Simulation summary

Formula; Symmetry; Functional; Result
W2NI8; P-1; r2SCAN+U+rVV10; states at the Fermi level 0.24 per eV per atom
TaCo5; Cmmm; DFT (r2SCAN); "sizes of spin moments (with spin-orbit coupling, Ta) 0.30 μB; net spin moment (with spin-orbit coupling) 6.44 μB per formula unit"
Ca2Pt3Ge2; C2/m; DFT (r2SCAN); "mean Bader charge (Ca) 1.40 e; mean Bader charge (Pt) -0.97 e; mean Bader charge (Ge) 0.06 e"
AgIrS2; P63/mmc; r2SCAN shifted to the HSE06 gap; "refractive index at long wavelengths 3.09; electronic permittivity 9.55; refractive index at 589 nm 3.75; birefringence at long wavelengths 0.004; birefringence at 589 nm 0.675; onset of direct absorption at 1 per μm 2.12 eV"
Zr3Ag; Imm2; DFT (r2SCAN); "unscreened plasma energy of free electrons 3.02 eV; least unscreened plasma energy over polarisations 2.89 eV; lowest plasmon 14.33 eV; plasmonic quality −ε1/ε2 at 633 nm 0.20; sunlight absorbed by an opaque piece 37 %; daylight through a 10 nm film 21 %"
CsNa2Cu3P2; R-3m; DFT (r2SCAN); "electron mass (in the ab plane) 0.15 m_e; electron mass (along c) 0.63 m_e"
Ba12Au6Zn; Im-3; DFT (r2SCAN); site moments (Zn) 0.51 μB
La3Rh2Pd2Ge4; Immm; DFT (r2SCAN); "mean Bader charge (La) 1.58 e; mean Bader charge (Rh) -1.04 e; mean Bader charge (Pd) -0.58 e; mean Bader charge (Ge) -0.38 e"